- reaction of adsorbed NH3 with adsorbed Cl to give adsorbed NH2 and adsorbed HCl on Mo(110) pre-covered with 5.3 Cl atoms per nm², 1.12 nm² cell: harmonic transition-state theory on optB88-vdW//rev-vdW-DF2 (remark: the same calculation in rev-vdW-DF2 missed its lab check on clean surfaces' barriers; an adsorbed state may be short-lived) base-10 logarithm of the per-site reverse rate constant in s⁻¹ at 300 °C and unit coverages 11.0